First-principles data

formula, case, functional, remark, result
a-InGaZnO4 (cooling rate 3 K/ps), "Ga atom (bonded to 4 O at 1.81 to 1.85 Å), quenched sample no. 1, free of defects", r2SCAN with semicore states, such values missed their lab check; a learned potential made the glass, quadrupole coupling C_Q of ⁷¹Ga -10.4 MHz
amorphous In-Ga-O with In:Ga = 1:5, "Ga atom (bonded to 5 O at 1.82 to 2.13 Å), quenched sample no. 1, free of defects", r2SCAN with semicore states, such values missed their lab check; a learned potential made the glass, quadrupole coupling C_Q of ⁷¹Ga 14.3 MHz
amorphous In-Ga-Zn oxide (In:Ga:Zn = 2:2:1), "Ga atom (bonded to 4 O; 2.34 Å from the defect) at interstitial H (charge -1; as a hydroxyl; nearest metals Ga at 2.3 Å, In at 2.7 Å, Ga at 2.9 Å, In at 2.9 Å and Ga at 2.9 Å)", LAK on r2SCAN geometries, "such values missed their lab check; a learned potential made the glass; metals trap two of the electrons, and in HSE06 such forms are almost never as stable as charge +1", quadrupole coupling C_Q of ⁷¹Ga 15.4 MHz
a-In–Ga–Zn–O with cation ratio In:Ga:Zn = 2:1:1, "Ga atom (bonded to 4 O at 1.80 to 1.89 Å), quenched sample no. 3, free of defects", DFT-r2SCAN, such values missed their lab check; a learned potential made the glass, quadrupole coupling C_Q of ⁷¹Ga 18.5 MHz; field-gradient asymmetry η 0.89
amorphous In-Ga-Zn oxide (In:Ga:Zn = 1:3:6), "Ga atom (bonded to 4 O at 1.81 to 1.95 Å), defect-free, quenched sample 4", r2SCAN with semicore states, such values missed their lab check; a learned potential made the glass, quadrupole coupling C_Q of ⁷¹Ga 26.8 MHz
amorphous Ga-Zn oxide (Ga:Zn = 2:1), "Ga atom (bonded to 4 O at 1.83 to 1.91 Å), defect-free, quenched sample 1", DFT-r2SCAN, such values missed their lab check; a learned potential made the glass, quadrupole coupling C_Q of ⁷¹Ga -9.5 MHz; field-gradient asymmetry η 0.61
a-In–Ga–Zn–O with cation ratio In:Ga:Zn = 2:3:1, "Ga atom (bonded to 4 O; 3.88 Å from the defect) at interstitial H (charge -1; as a hydroxyl; nearest metals Zn at 2.5 Å, Ga at 2.5 Å, Ga at 2.6 Å, Ga at 2.8 Å and Ga at 3.2 Å)", LAK on r2SCAN geometries, "such values missed their lab check; a learned potential made the glass; metals trap two of the electrons, and in HSE06 such forms are almost never as stable as charge +1", quadrupole coupling C_Q of ⁷¹Ga -17.7 MHz
glassy Ga2O3, "Ga atom (bonded to 5 O at 1.81 to 2.11 Å), quenched sample no. 1, free of defects", HSE06 on r2SCAN geometries, such values missed their lab check; a learned potential made the glass, quadrupole coupling C_Q of ⁷¹Ga 22.4 MHz
amorphous In-Ga-Zn oxide (In:Ga:Zn = 3:1:1), "Ga atom (bonded to 4 O; 3.14 Å from the defect) at an O vacancy holding one H (charge +1; as H on metal; the missing O was bonded to 2 In and 2 Zn; nearest metals Zn at 1.8 Å, In at 2.2 Å, Zn at 2.6 Å, In at 3.1 Å and Ga at 3.1 Å)", HSE06 on r2SCAN geometries, such values missed their lab check; a learned potential made the glass, quadrupole coupling C_Q of ⁷¹Ga 9.4 MHz
a-In–Ga–Zn–O with cation ratio In:Ga:Zn = 4:2:3, "Ga atom (bonded to 4 O; 2.67 Å from the defect) at interstitial H (charge -1; as H on metal; nearest metals In at 1.8 Å, Ga at 2.3 Å, Ga at 2.7 Å, Zn at 2.8 Å and Zn at 3.0 Å)", DFT-r2SCAN, such values missed their lab check; a learned potential made the glass; usually not the lowest form at this charge, quadrupole coupling C_Q of ⁷¹Ga -11.6 MHz; field-gradient asymmetry η 0.78
amorphous In-Ga oxide (In:Ga = 2:1), "Ga atom (bonded to 5 O; 2.59 Å from the defect) at an O vacancy (charge +2; the missing O was bonded to 1 In and 2 Ga; nearest metals Ga at 2.1 Å, In at 2.4 Å, Ga at 2.6 Å, In at 3.3 Å and In at 3.3 Å)", HSE06 on r2SCAN geometries, such values missed their lab check; a learned potential made the glass, quadrupole coupling C_Q of ⁷¹Ga -21.5 MHz
amorphous Ga-Zn oxide (Ga:Zn = 5:1), "Ga atom (bonded to 5 O; 3.86 Å from the defect) at interstitial H (charge -1; as a hydroxyl; nearest metals Ga at 2.3 Å, Zn at 2.4 Å, Ga at 2.5 Å, Ga at 2.6 Å and Ga at 2.7 Å)", LAK on r2SCAN geometries, "such values missed their lab check; a learned potential made the glass; metals trap two of the electrons, and in HSE06 such forms are almost never as stable as charge +1; includes a lasting rearrangement of the glass", quadrupole coupling C_Q of ⁷¹Ga 16.3 MHz
a-In–Ga–Zn–O with cation ratio In:Ga:Zn = 1:4:1, "Ga atom (bonded to 4 O; 3.69 Å from the defect) at an O vacancy (charge +2; the missing O was bonded to 3 Ga; nearest metals Ga at 1.8 Å, Ga at 2.1 Å, Ga at 2.3 Å, In at 2.8 Å and Ga at 3.3 Å)", DFT-r2SCAN, "such values missed their lab check; a learned potential made the glass; includes a lasting rearrangement of the glass; the sign means little, as η is near 1", quadrupole coupling C_Q of ⁷¹Ga 11.3 MHz; field-gradient asymmetry η 0.90
a-In–Ga–Zn–O with cation ratio In:Ga:Zn = 1:2:1, "Ga atom (bonded to 5 O at 1.86 to 2.14 Å), quenched sample no. 2, free of defects", LAK on r2SCAN geometries, such values missed their lab check; a learned potential made the glass, quadrupole coupling C_Q of ⁷¹Ga 12.4 MHz
amorphous In-Ga-O with In:Ga = 3:1, "Ga atom (bonded to 4 O; 3.47 Å from the defect) at interstitial H (charge -1; as a hydroxyl; nearest metals In at 2.6 Å, In at 2.6 Å, In at 2.7 Å, Ga at 2.8 Å and Ga at 2.9 Å)", HSE06 on r2SCAN geometries, "such values missed their lab check; a learned potential made the glass; it may ionize in a larger cell; metals trap two of the electrons, and in HSE06 such forms are almost never as stable as charge +1", quadrupole coupling C_Q of ⁷¹Ga 20.3 MHz
a-In–Ga–Zn–O with cation ratio In:Ga:Zn = 2:1:2, "Ga atom (bonded to 4 O; 3.74 Å from the defect) at interstitial H (charge -1; as a hydroxyl; nearest metals Zn at 2.3 Å, Ga at 2.5 Å, Ga at 2.5 Å, Zn at 2.6 Å and Zn at 2.8 Å)", DFT-r2SCAN, "such values missed their lab check; a learned potential made the glass; metals trap two of the electrons, and in HSE06 such forms are almost never as stable as charge +1", quadrupole coupling C_Q of ⁷¹Ga 19.1 MHz; field-gradient asymmetry η 0.73
amorphous Ga-Zn-O with Ga:Zn = 1:1, "Ga atom (bonded to 5 O; 2.36 Å from the defect) at interstitial H (charge -1; as a hydroxyl; nearest metals Ga at 2.4 Å, Zn at 2.4 Å, Zn at 2.7 Å, Zn at 3.1 Å and Zn at 3.2 Å)", DFT-r2SCAN, "such values missed their lab check; a learned potential made the glass; metals trap two of the electrons, and in HSE06 such forms are almost never as stable as charge +1; includes a lasting rearrangement of the glass", quadrupole coupling C_Q of ⁷¹Ga -15.7 MHz; field-gradient asymmetry η 0.72
amorphous Ga-Zn-O with Ga:Zn = 1:5, "Ga atom (bonded to 4 O; 3.85 Å from the defect) at an O vacancy (charge +2; the missing O was bonded to 1 Ga and 2 Zn; nearest metals Zn at 2.3 Å, Zn at 2.6 Å, Zn at 2.7 Å, Zn at 2.7 Å and Ga at 3.1 Å)", DFT-r2SCAN, such values missed their lab check; a learned potential made the glass; includes a lasting rearrangement of the glass, quadrupole coupling C_Q of ⁷¹Ga 11.0 MHz; field-gradient asymmetry η 0.74
a-In–Ga–Zn–O with cation ratio In:Ga:Zn = 3:1:2, "Ga atom (bonded to 4 O at 1.81 to 1.89 Å), quenched sample no. 6, free of defects", LAK on r2SCAN geometries, such values missed their lab check; a learned potential made the glass, quadrupole coupling C_Q of ⁷¹Ga -16.3 MHz
amorphous In-Ga-O with In:Ga = 1:1, "Ga atom (bonded to 4 O; 2.74 Å from the defect) at an O vacancy holding two H (charge +2; as one H on metal and a hydroxyl; the missing O was bonded to 1 In and 2 Ga; nearest metals Ga at 1.6 Å, In at 2.1 Å, Ga at 2.7 Å, Ga at 3.0 Å and In at 3.2 Å)", LAK on r2SCAN geometries, such values missed their lab check; a learned potential made the glass, quadrupole coupling C_Q of ⁷¹Ga -24.9 MHz
a-In–Ga–Zn–O with cation ratio In:Ga:Zn = 1:3:2, "Ga atom (bonded to 4 O at 1.80 to 1.89 Å) (the highest in coupling of 4 such), quenched sample no. 4, free of defects", HSE06 on r2SCAN geometries, such values missed their lab check; a learned potential made the glass, quadrupole coupling C_Q of ⁷¹Ga -12.8 MHz
a-In–Ga–Zn–O with cation ratio In:Ga:Zn = 3:2:1, "Ga atom (bonded to 4 O; 3.10 Å from the defect) at interstitial H (charge -1; as a hydroxyl; nearest metals Ga at 2.4 Å, In at 2.8 Å, In at 2.9 Å, In at 3.1 Å and Ga at 3.1 Å)", DFT-r2SCAN, "such values missed their lab check; a learned potential made the glass; metals trap two of the electrons, and in HSE06 such forms are almost never as stable as charge +1; includes a lasting rearrangement of the glass", quadrupole coupling C_Q of ⁷¹Ga 24.4 MHz; field-gradient asymmetry η 0.47